DFT results

According to DFT-PBEsol, As2Ga4PSb (space group Pmm2) (remark: without LO-TO splitting) has a highest-frequency Γ mode without LO–TO splitting of 349 cm^-1.
At the G0W0+BSE level, AlBN2 (space group R3m) shows a BSE refractive index at 589 nm of 2.231.
At the DFT-PBEsol level, AtO2Ta (space group Cmcm) (remark: doubtful: it includes the strain energy of another functional's geometry) shows a formation energy from the elements of -2.21 eV/atom.
At the MACE-MPA-0 (machine-learned potential) level, CuNiSr2 (space group R3m) shows a modulus of rigidity (Hill average) of 12.97 GPa, a VRH Young's modulus of 33.36 GPa, a C11 of 58.51 GPa, a C12 of 21.23 GPa, a C13 of 11.51 GPa and a C33 of 37.53 GPa.
According to r2SCAN-L, CuNiScZn (space group F-43m) has a formation energy from the elements of -0.31 eV/atom.
At the DFT-r2SCAN level, As2Ba3In2P2 (space group C2) shows a formation energy from the elements of -1.05 eV/atom.
According to PET-OMAD-S (machine-learned potential), BGa3P4 (space group Pmm2) has a cell volume per atom of 17.6 A^3/atom.
According to DFT-PBEsol, RuZn3 (space group Pmmm) has a VRH Poisson's ratio of 0.410, an isotropic aggregate VP of 4.464 km s⁻¹, a transverse wave speed cT in a polycrystalline solid of 1.742 km s⁻¹ and a Debye characteristic temperature from elastic data of 246.8 K.
At the DFT-PBEsol level, C3NbRuW (space group Cm) shows a DOS near EF (about ±0.2 eV) of 0.292 states/eV per atom, a modulus of rigidity (Hill average) of 222.4 GPa, a VRH Young's modulus of 551.7 GPa, a polarization-averaged intraband plasma energy of 3.086 eV, a direction-averaged ρλ of 20.59 10⁻¹⁶ Ω m² and a VRH Poisson's ratio of 0.240.
According to PET-OMat-S (machine-learned potential), Mo2Ni6Ru3W (space group C2/m) (-1.2% equibiaxial strain in (001)) (remark: without LO-TO splitting) has a highest-frequency Γ mode without LO–TO splitting of 260 cm^-1.
According to DFT-r2SCAN, HfZrNiS4 (space group Cm) (+2% biaxial strain in the (001) plane) has a frequency of the lowest Γ-point optical mode (negative values denote imaginary frequencies) of 94.05 cm^-1.
In the lab, unstrained CdSe (sphalerite, F-43m) shows a band gap of 1.7 eV (300 K, direct). According to DD-r2SCANH, zinc-blende CdSe (space group F-43m) (-1.6% uniaxial strain along [111]) has a calculated band-gap energy of 1.49 eV.
According to DFT-HSE06, AuK3SSe (space group R3c) has a calculated direct band gap of 3.376 eV.
At the r2SCAN+rVV10 level, Al4CaO8Sr (space group Pm) shows a mixing energy relative to CaAl2O4 and SrAl2O4 in the P21/m structure of 8.420 meV per atom.
According to QSGW, InScO3 (space group Imma) has a calculated direct band gap of 4.037 eV.
According to DFT-PBEsol, AgAl2NaS4 (space group I-4) has a static dielectric constant ε0 of 7.5.